{"compound": "ordered Zn0.75Cd0.25Te0.5Se0.5", "space_group": "Cmm2", "method": "GGA-PBEsol", "average electron effective mass [m0]": 0.08}
{"compound": "lanthanum yttrium aluminum oxide LaY3Al4O12", "space_group": "Im-3m", "method": "BLYP", "calculated electronic band gap [eV]": 3.12}